Simulation summary

H_fcc/Ru(0001) at θ_H = 1, surface Ru atom (bonded to 3 H and 9 Ru, and to S of the adsorbate; 0.1 Å above the adsorbate-free surface's top heavy atom; one of 3 alike) beside adsorbed atomic S, θ = 0.99 nm⁻² by RPBE ΔSCF on r2SCAN+rVV10 geometries -> core-level Ru 3d5/2 binding energy (from the Fermi level, calibrated to one measured line) 279.94 eV, core-level Ru 3d5/2 binding-energy shift (relative to the substrate's own line) -0.06 eV